According to DFT-PBEsol, ferroelectric orthorhombic (Pca2_1) Hf0.25Zr0.75O2 with 3.12% uncompensated oxygen vacancies (per O site) (zero stress, one Zr24Hf8O62 special quasirandom structure (SQS)) (remark: not checked against measurements) has a calculated VBM–CBM gap (counting any defect levels) of 1.27 eV.
According to HISS, N on O's site in amorphous InGaZnO4 of low density (5.24 g/cm³) (at an O site originally bonded to Ga at 1.82 Å, Ga at 1.89 Å, Zn at 2.03 Å, Fermi level at the conduction band minimum, against ½N2 and ½O2) (remark: a learned potential made the glass; not checked against measurements, and a related check on crystals missed; a single hole may be bound too weakly; one site in one model) has a ΔEf (charge 0) of 4.79 eV.
At the r²SCAN + T-matrix and Boltzmann transport level, Ga on C's site in 4H-SiC (space group P63mc) (4H polytype, hexagonal (h) C site, charge +2, 3 unpaired electrons, no free-carrier scattering, 1e20 defects/cm³, averaged over directions) (remark: this method missed its lab check on dopants that give free carriers; the defect's scattering is probably a little low; leaves out scattering by the defect's spin or reorientation) shows a phononic thermal conductivity kph at 200 K of 265 W/mK, a phononic thermal conductivity kph at 400 K of 125 W/mK and a phononic thermal conductivity kph at 600 K of 87.1 W/mK.
According to DFT-r2SCAN, an O atom (bonded to 3 In; to 4 In without the defect; 1.48 Å from the defect) at an O vacancy (charge +2; the missing O was bonded to 4 In; nearest metals In at 2.2 Å, In at 2.3 Å, In at 2.3 Å, In at 2.7 Å and In at 3.6 Å) in amorphous In2O3 (remark: such values missed their lab check; a learned potential made the glass; includes a lasting rearrangement of the glass) has a NQCC C_Q for ¹⁷O of 3.33 MHz and an asymmetry parameter η of the electric field gradient tensor of 0.03.
At the transition-state theory on r²SCAN+rVV10 level, the reaction MoOCl4 → MoOCl3* + Cl* at a full inhibitor layer of trimethoxy(propyl)silane (bound by Si(nPr)(OMe)3 → SiC5H13O2* + CH2O* + ½ H2; 2.0 per nm²), less one molecule per cell, on clean W(110) (A = 1.48 nm², P = 10 Pa) (remark: not checked against measurements; an unconfirmed saddle; other bonds change too; the product can fall back, so it assumes a further step that takes 1 s; the reference layer relaxed to a lower form; with estimated vibrations) shows a common logarithm of the net per-site reaction rate in s⁻¹ at 250 °C, competition from other reactions ignored of 4.1, a common logarithm of the net per-site reaction rate in s⁻¹ at 400 °C, competition from other reactions ignored of 3.6 and a common logarithm of the net per-site reaction rate in s⁻¹ at 550 °C, competition from other reactions ignored of 3.0.
According to PBE0-D3(BJ), gaseous MgCpPh has a shortest centre–ligand Mg–C bond length of 2.076 Å, a longest Mg-C bond length, centre to ligand of 2.317 Å, an IAO charge on the central Mg of 1.57 e and a Q_Bader of the central Mg of 1.63 e.
At the LAK level, YIr2Si2 (space group I4/mmm) (remark: not checked against measurements) shows a specific Sharvin conductance, (001) plane of 0.533 ×10¹⁵ S/m², a specific Sharvin conductance, (100) plane of 0.382 ×10¹⁵ S/m², a specific Sharvin conductance, (110) plane of 0.365 ×10¹⁵ S/m², a specific Sharvin conductance, (101) plane of 0.410 ×10¹⁵ S/m², a specific Sharvin conductance, (111) plane of 0.390 ×10¹⁵ S/m² and a ⟨G/A⟩ in the ballistic limit, averaged over all plane normals of 0.436 ×10¹⁵ S/m².
According to RPBE on rescaled PBEsol geometries, the (11-26) surface of Ru (space group P63/mmc) (unreconstructed, vicinal to (0001)) (remark: not checked against measurements) has a surface formation energy of 2.89 J/m².
According to DFT-r2SCAN, the Σ17 (530)[001] symmetric tilt grain boundary in fcc Au has a closest Au-Au approach of 2.65 Å.
At the DFT-r2SCAN level, a Ga atom (bonded to 5 O; 3.57 Å from the defect) at interstitial H (charge -1; as H on metal; nearest metals Ga at 1.6 Å, Ga at 1.9 Å, Ga at 2.8 Å, Ga at 2.9 Å and Ga at 2.9 Å) in amorphous Ga2O3 (remark: not checked against measurements; a learned potential made the glass; usually not the lowest form at this charge; without the cell's charged background, about 0.2 eV higher per unit of positive charge; with the core hole its sign may differ) shows a Ga 1s binding energy shift in the initial-state approximation, relative to the Ga mean in the pristine film of -0.34 eV and a Ga 1s binding energy shift in the initial-state approximation, relative to the same atom without the defect of -0.23 eV.
According to DFT (LDA), Pca2₁ ZrO2 with 3.12% La on cation sites and 1.56% Cl on anion sites (zero stress, one Zr31LaO63Cl special quasirandom structure (SQS)) (remark: not checked against measurements) has a mean electronic dielectric constant of 5.52.
According to scalar-relativistic MP2, the Co + Kr system (two neutral atoms in free space) (vs. Ecm, classical scattering on the repulsive part of V(r), lowest state found) (remark: not checked against measurements; less sure, as one determinant describes the pair poorly; far from CCSD(T), as second order isn't enough) has a momentum-transport cross section for collisions at 100 eV of 3.71 Å², a momentum-transport cross section for collisions at 300 eV of 2.35 Å², a momentum-transport cross section for collisions at 1000 eV of 1.31 Å² and a momentum-transport cross section for collisions at 3000 eV of 0.663 Å².
At the ωB97M-V/SMD//B3LYP-D4 level, the aqueous cleavage of the Si-O bond of Si(OSiH3)2(OH)-OSiH3 (a cluster model of SiO2) by two HF (3 further explicit waters, etchant at 1 mol/L, its parts already together, associative path) (remark: this method missed its lab check) shows an electronic energy of the product complex relative to the isolated reactants of -47.5 kJ/mol.
At the DFT-HSE06 level, charge-compensated Cr-doped tetragonal HfO2 (P42/nmc) with Cr on 6.25% of cation sites and vacancies on 1.56% of O sites (zero stress, one Hf30Cr2O63 special quasirandom structure (SQS)) (remark: the same calculation in r2SCAN+rVV10 missed its lab check; the tetragonal cell is distorted, and is tetragonal only on average; functionals disagree widely) shows a direction-averaged clamped-strain static permittivity of 34.4, a lowest principal low-frequency permittivity at constant strain, electronic plus ionic of 17.6, an intermediate principal component of the static permittivity tensor (clamped) of 33.9 and a highest principal static k value at fixed strain of 51.8.
At the transition-state theory on r²SCAN+rVV10 level, the reaction MoCl4* + H2 → MoHCl3* + HCl on wurtzite CoO(0001) with 5.7 bridging OH per nm² (a model of cobalt's native oxide), carrying the product of MoCl5 → MoCl4* + Cl* (A = 1.40 nm², P = 10 Pa) (remark: not checked against measurements; other bonds change too; the precursor's own reaction is doubtful) shows an EA (Arrhenius) for volatile product desorption at 250 °C of 0.84 eV, a log10 of the prefactor of desorption of the gaseous product in s⁻¹ at 250 °C of 15.6 and a log10 of the rate coefficient for desorption of the gaseous product in s⁻¹ at 250 °C of 7.5.
At the LAK level, rock salt YP (space group #225) (r2SCAN-relaxed structure) (remark: its Fermi surface is small, so slight doping could change this greatly) shows a ⟨vF⟩ of 4.74 ×10⁵ m/s.